crystal & space group & case & theory & remark & result & measured \\
\hline
(111)-oriented InO$_{6}$Y$_{3}$ surface & No. 206 & against: water & band alignment in G0W0 (on r2SCAN's bands) & - & ionization energy (G0W0) 7.59 eV; G0W0 electron affinity 3.07 eV; conduction-band margin for H₂ generation at pH 7 from one-shot GW 0.96 eV; depth of the G₀W₀ valence band maximum below the water oxidation level at pH 7 2.33 eV; lower of the G0W0 driving forces for HER and OER on the most stable facet at pH 7 0.96 eV & - \\
LiTl3O2 & C2/m & (100) surface & band alignment in G0W0 (on r2SCAN's bands) & about 0.5 eV more on a face of like energy & ionization energy (G0W0) 5.36 eV; G0W0 electron affinity 3.93 eV; G0W0 valence band offset (hole barrier) from GaAs at the most stable surface -0.38 eV & - \\
(100)-oriented BaBiKO$_{6}$W surface & No. 216 & - & band alignment in G0W0 (on r2SCAN's bands) & about 1.9 eV more on a face of like energy; a learned potential puts a cut that couldn't be used 0.07 J/m² lower; the crystal distorts in a learned potential & ionization energy (G0W0) 4.37 eV; G0W0 electron affinity 1.06 eV; G0W0 valence band offset (hole barrier) from GaAs at the most stable surface -1.36 eV; minimum carrier injection barrier from GaAs in G0W0 -1.36 eV & - \\
(10$\bar{1}$4)-oriented KS$_{2}$Sm surface & No. 166 & - & band alignment in G0W0 (on r2SCAN's bands) & 4f levels left out & ionization energy (G0W0) 6.15 eV; G0W0 electron affinity 2.23 eV; conduction-band margin for H₂ generation at pH 7 from one-shot GW 1.79 eV; depth of the G₀W₀ valence band maximum below the water oxidation level at pH 7 0.89 eV; lower of the G0W0 driving forces for HER and OER on the most stable facet at pH 7 0.89 eV & - \\
Zn2SnSiN4 & Pmn21 & (010) surface & G0W0@r2SCAN, with the vacuum from r2SCAN & - & ionization energy (G0W0) 6.62 eV; G0W0 electron affinity 3.86 eV & - \\
(100)-oriented CoNbO$_{4}$ surface & No. 109 & - & band alignment in G0W0 (on r2SCAN's bands) & - & ionization energy (G0W0) 7.42 eV; G0W0 electron affinity of the most stable surface 5.46 eV & - \\
Nb3SeI3Br4 & P3m1 & (0001) surface & band alignment in G0W0 (on r2SCAN's bands) & from the mean of two unlike faces & ionization energy (G0W0) 6.10 eV; G0W0 electron affinity of the most stable surface 4.67 eV & - \\
(101)-oriented Be$_{2}$MgTe$_{3}$ surface & No. 9 & - & band alignment in G0W0 (on r2SCAN's bands) & - & ionization energy (G0W0) 6.55 eV; G0W0 electron affinity 3.18 eV; conduction-band margin for H₂ generation at pH 7 from one-shot GW 0.84 eV; depth of the G₀W₀ valence band maximum below the water oxidation level at pH 7 1.30 eV; lower of the G0W0 driving forces for HER and OER on the most stable facet at pH 7 0.84 eV & - \\
(100)-oriented Li$_{2}$O$_{3}$Si surface & No. 36 & - & band alignment in G0W0 (on r2SCAN's bands) & - & ionization energy (G0W0) 8.33 eV; G0W0 electron affinity -0.70 eV & - \\
(01$\bar{1}$8)-oriented Se$_{4}$Sn$_{3}$Sr surface & No. 166 & - & band alignment in G0W0 (on r2SCAN's bands) & - & ionization energy (G0W0) 4.36 eV; G0W0 electron affinity of the most stable surface 3.74 eV & - \\
(010)-oriented Ba$_{2}$InSe$_{5}$Sm surface & No. 36 & - & band alignment in G0W0 (on r2SCAN's bands) & 4f levels left out & ionization energy (G0W0) 6.99 eV; G0W0 electron affinity 4.56 eV; conduction-band margin for H₂ generation at pH 7 from one-shot GW -0.54 eV; depth of the G₀W₀ valence band maximum below the water oxidation level at pH 7 1.73 eV; lower of the G0W0 driving forces for HER and OER on the most stable facet at pH 7 -0.54 eV & - \\
CsBiCdTe3 & Cmcm & (100) surface, atoms: as cut & band alignment in G0W0 (on r2SCAN's bands) & a learned potential puts a cut that couldn't be used 0.05 J/m² lower & ionization energy (G0W0) 5.71 eV; G0W0 electron affinity 4.19 eV & - \\
(010)-oriented Ag$_{3}$PTe$_{4}$ surface & No. 31 & - & band alignment in G0W0 (on r2SCAN's bands) & - & ionization energy (G0W0) 5.31 eV; G0W0 electron affinity of the most stable surface 4.79 eV & - \\
VSbO4 & Pbcn & (010) surface & band alignment in G0W0 (on r2SCAN's bands) & about 0.8 eV less on a face of like energy; the crystal distorts in a learned potential & ionization energy (G0W0) 8.45 eV; G0W0 electron affinity of the most stable surface 4.81 eV & - \\
Rb2WO4 & C2/m & (001) surface & band alignment in G0W0 (on r2SCAN's bands) & about 1.8 eV less on a face of like energy & ionization energy (G0W0) 8.35 eV; G0W0 electron affinity of the most stable surface 0.95 eV & - \\
(11$\bar{2}$0)-oriented layered LiNbO$_{2}$ surface & - & atoms: as cut & band alignment in G0W0 (on r2SCAN's bands) & - & ionization energy (G0W0) 3.98 eV; G0W0 electron affinity 1.52 eV & - \\
(0001)-oriented Cl$_{4}$I$_{3}$Nb$_{3}$Te surface & No. 156 & - & band alignment in G0W0 (on r2SCAN's bands) & from the mean of two unlike faces & ionization energy (G0W0) 6.11 eV; G0W0 electron affinity of the most stable surface 4.60 eV & - \\
(010)-oriented H$_{18}$N$_{6}$S$_{7}$Sb$_{4}$Zn surface & No. 2 & - & band alignment in G0W0 (on r2SCAN's bands) & - & ionization energy (G0W0) 6.34 eV; G0W0 electron affinity of the most stable surface 3.41 eV & - \\
(110)-oriented Ga$_{4}$Sb$_{2}$SnTe surface & No. 121 & - & band alignment in G0W0 (on r2SCAN's bands) & - & ionization energy (G0W0) 5.14 eV; G0W0 electron affinity 4.41 eV; conduction-band margin for H₂ generation at pH 7 from one-shot GW -0.38 eV; depth of the G₀W₀ valence band maximum below the water oxidation level at pH 7 -0.11 eV; lower of the G0W0 driving forces for HER and OER on the most stable facet at pH 7 -0.38 eV & - \\
(111)-oriented AcH$_{3}$ surface & No. 225 & - & band alignment in G0W0 (on r2SCAN's bands) & - & ionization energy (G0W0) 3.98 eV; G0W0 electron affinity 2.16 eV; G0W0 valence band offset (hole barrier) from InP at the most stable surface -2.00 eV; minimum carrier injection barrier from InP in G0W0 -2.00 eV; ΔE$_{c}$ relative to InP (G0W0, most stable surface) 2.38 eV & - \\
(11$\bar{2}$0)-oriented AlCNSi surface & No. 156 & - & band alignment in G0W0 (on r2SCAN's bands) & - & ionization energy (G0W0) 6.78 eV; G0W0 electron affinity 1.86 eV & - \\
In3AlO6 & R-3 & (21-34) surface & band alignment in G0W0 (on r2SCAN's bands) & - & ionization energy (G0W0) 7.65 eV; G0W0 electron affinity 3.78 eV; conduction-band margin for H₂ generation at pH 7 from one-shot GW 0.25 eV; depth of the G₀W₀ valence band maximum below the water oxidation level at pH 7 2.40 eV; lower of the G0W0 driving forces for HER and OER on the most stable facet at pH 7 0.25 eV & - \\
HgGa4Sb4Te & R3m & (11-20) surface & band alignment in G0W0 (on r2SCAN's bands) & - & ionization energy (G0W0) 5.20 eV; G0W0 electron affinity 4.74 eV; conduction-band margin for H₂ generation at pH 7 from one-shot GW -0.72 eV; depth of the G₀W₀ valence band maximum below the water oxidation level at pH 7 -0.05 eV; lower of the G0W0 driving forces for HER and OER on the most stable facet at pH 7 -0.72 eV & - \\
(10$\bar{1}$0)-oriented wurtzite BeO surface & No. 186 & - & band alignment in G0W0 (on r2SCAN's bands) & - & ionization energy (G0W0) 9.62 eV; G0W0 electron affinity -1.61 eV & BeO (P63mc): electron affinity = 1.5 eV \\